formula; system; theory; remark; ΔE_elec of reaction [eV]; Gibbs free energy change at 200 °C for gaseous reactants and products each at 1 bar [eV]; Gibbs free energy change at 300 °C for gaseous reactants and products each at 1 bar [eV]; Gibbs free energy change at 400 °C for gaseous reactants and products each at 1 bar [eV]
reaction Rh(acac)(CO)2(g) + 3 (CH3)2NNH2(g) → Rh(s) + 3 CH3NCH2(g) + 3 HCN(g) + 4 CO(g) + 13/2 H2(g); acac: acetylacetonate; RPBE//rev-vdW-DF2; this method missed its lab check, putting depositions too far uphill; 8.29; -2.29; -4.07; -5.87
reaction 5 Al3Sc(s) + Al(CH3CH(CH2)CH3)3(g) → 4 Al4C3(s) + 5 ScH2(s) + 17/2 H2(g); -; rev-vdW-DF2; this method missed its lab check, putting depositions too far uphill; -2.20; -8.11; -8.73; -9.39
reaction Ir(C2H4)2(acac)(g) + 3 (CH3)2NNH2(g) → Ir(s) + 3 CH3NCH2(g) + 2 C2H4(g) + 3 HCN(g) + 2 CO(g) + 13/2 H2(g); acac: acetylacetonate; r²SCAN+rVV10//rev-vdW-DF2; this method missed its lab check, putting depositions too far uphill; 9.72; -1.02; -2.83; -4.66
reaction Ti(N(CH3)2)2Cl2(g) + 13 AlH(CH3)2(g) → Al3Ti(s) + 2 Al(N(CH3)2)(CH3)2(g) + 6 Al(CH3)3(g) + 2 Al(CH3)2Cl(g) + 13/2 H2(g); -; optB88-vdW//rev-vdW-DF2; this method missed its lab check, putting depositions too far uphill; -6.29; -6.07; -6.09; -6.11
reaction MoOCl4(g) + 4/3 Al(CH3)3(g) → Mo(s) + 4/3 AlCl3(g) + CO(g) + 3/2 H2(g) + 3 CH3(g); -; optB88-vdW//rev-vdW-DF2; this method missed its lab check, putting depositions too far uphill; 4.21; 0.87; 0.29; -0.29
reaction Ru(MeCp)2(g) + 31/2 O2(g) → Ru(s) + 12 CO2(g) + 7 H2O(g); -; r²SCAN+rVV10//rev-vdW-DF2; this method missed its lab check, putting depositions too far uphill; -63.55; -64.54; -64.84; -65.14
reaction Cu(hfac)2(g) + 6 Al(CH3)2Cl(g) → CuAl(s) + 2 Al(hfac)(CH3)2(g) + 3 Al(CH3)Cl2(g) + 5 CH3(g); hfac: hexafluoroacetylacetonate; RPBE//rev-vdW-DF2; this method missed its lab check, putting depositions too far uphill; 4.11; 2.06; 1.71; 1.36
the reaction 3 Rh(CH2CHCH2)(CO)2(g) + 4 SiH3CH3(g) → Rh3Si4(s) + 13/3 CH3CHCH2(g) + 6 CO(g) + 13/2 H2(g); -; optB88-vdW//rev-vdW-DF2; this method missed its lab check, putting depositions too far uphill; -0.39; -6.65; -7.83; -9.01
reaction 2 RuCp2(g) + 3 SiH2I2(g) → Ru2Si3(s) + 10 C2H2(g) + 3 H2(g) + 3 I2(g); -; rev-vdW-DF2; this method missed its lab check, putting depositions too far uphill; 21.56; 12.45; 10.76; 9.06
reaction Ni(EtCp)2(g) + 2/3 Si3H8(g) → NiSi2(s) + 2 cyclo[C(CCH2)CHCHCHCH](g) + 17/3 H2(g); -; r²SCAN+rVV10//rev-vdW-DF2; this method missed its lab check, putting depositions too far uphill; 4.64; 0.25; -0.49; -1.23
the reaction 8 Al(CH3CH(CH2)CH3)3(g) + TaI5(g) → Al3Ta(s) + 5 Al(CH3CH(CH2)CH3)2I(g) + 14 CH3C(CH2)CH3(g) + 7 H2(g); -; RPBE//rev-vdW-DF2; this method missed its lab check, putting depositions too far uphill; 2.86; -11.31; -13.85; -16.39
reaction Ru(EtCp)2(g) + 3/2 SiH3Cl(g) → RuSi(s) + 2 cyclo[C(CHCH3)CHCHCHCH](g) + 1/2 SiHCl3(g) + 3 H2(g); -; optB88-vdW//rev-vdW-DF2; this method missed its lab check, putting depositions too far uphill; 1.10; -1.30; -1.73; -2.15
reaction Co(acac)3(g) + Al(C2H5)3(g) → CoAl(s) + 15/2 C2H4(g) + 6 CO(g) + 3 H2(g); acac: acetylacetonate; rev-vdW-DF2; this method missed its lab check, putting depositions too far uphill; 12.58; 0.69; -1.46; -3.60
reaction Ti(N(CH3)2)3Cp(g) + 2 SiH3CH3(g) → TiSi2(s) + 7/5 CpH(g) + 3 CH3NCH2(g) + 29/5 H2(g); -; r²SCAN+rVV10//rev-vdW-DF2; this method missed its lab check, putting depositions too far uphill; 6.72; 1.41; 0.49; -0.44
reaction Ta(CH3)3Cl2(g) + 2 Si3H8(g) → TaSi2(s) + SiCl2(g) + 3 SiH3CH3(g) + 7/2 H2(g); -; RPBE//rev-vdW-DF2; this method missed its lab check, putting depositions too far uphill; -1.93; -4.22; -4.66; -5.09
reaction 7 NiSi2(s) + Ni(CH2CHCH2)2(g) → 8 NiSi(s) + 6 SiC(s) + 5 H2(g); -; optB88-vdW//rev-vdW-DF2; this method missed its lab check, putting depositions too far uphill; -6.10; -8.66; -8.99; -9.33
the reaction 3 Ni(iPr-dad)2(g) + 1/2 [AlCl3]2(g) → Ni3Al(s) + 6 CH3CCH(g) + 9 C2H2(g) + 12 HCN(g) + 39/2 H2(g) + 3 HCl(g); iPr-dad: 1,4-diisopropyl-1,4-diazabutadiene; rev-vdW-DF2; this method missed its lab check, putting depositions too far uphill; 62.70; 22.28; 15.30; 8.28
MoCl4(g) + 4 SiH3CH3(g) → MoSi2(s) + 2 SiCl2(g) + 6 H2(g) + 4 CH3(g); -; optB88-vdW//rev-vdW-DF2; this method missed its lab check, putting depositions too far uphill; 7.60; 2.75; 1.89; 1.01
IrH(PF3)4(g) + AlH(CH3)2(g) → IrAl(s) + 4 PF3(g) + 2 CH4(g); -; optB88-vdW//rev-vdW-DF2; this method missed its lab check, putting depositions too far uphill; -1.53; -4.18; -4.71; -5.23
reaction Al(C2H5)3(g) + Ni(CO)4(g) → NiAl(s) + 3 C2H4(g) + 4 CO(g) + 3/2 H2(g); -; r²SCAN+rVV10//rev-vdW-DF2; this method missed its lab check, putting depositions too far uphill; 4.59; -0.10; -0.95; -1.79
reaction Co(tmeda)Cl2(g) + 8 SiH2Cl2(g) → CoSi2(s) + tmeda(g) + 6 SiHCl3(g) + 5 H2(g); tmeda: tetramethylethylenediamine; RPBE//rev-vdW-DF2; this method missed its lab check, putting depositions too far uphill; -2.21; -3.62; -3.86; -4.11
reaction 45/13 Al3Ta(s) + Al(CH3CH(CH2)CH3)3(g) → 37/13 Al4C3(s) + 45/13 TaC(s) + 27/2 H2(g); -; optB88-vdW//rev-vdW-DF2; this method missed its lab check, putting depositions too far uphill; -1.05; -10.74; -12.12; -13.54
reaction AlH3(N(CH3)3)(g) → AlN(s) + 3 CH4(g); -; rev-vdW-DF2; this method missed its lab check, putting depositions too far uphill; -4.87; -5.97; -6.21; -6.44